DFT results

Formula; Symmetry; Method; Remark; ΔEf [eV per atom]
BaIrPtS4O2; C2; SCAN; doubtful: it includes the strain energy of another functional's geometry; -0.88
IrB2; Pmmn; PET-OMat-S (machine-learned potential); -; -0.09
Sr3InAlSi2; Imm2; DFT (LDA); doubtful: it includes the strain energy of another functional's geometry; -0.50
Na3Sr3AsSb2; P-62m; DFT-PBEsol; -; -0.84
HfRhAs; P-62m; DFT-HSE06; doubtful: it includes the strain energy of another functional's geometry; -1.16
In3LaY2Ga3; Amm2; SCAN; doubtful: it includes the strain energy of another functional's geometry; -0.67
As2OSeS; C2/m; r2SCAN+D3(BJ); -; -0.47
Ba3SrRh2H10; Pmm2; DFT-PBEsol; -; -0.58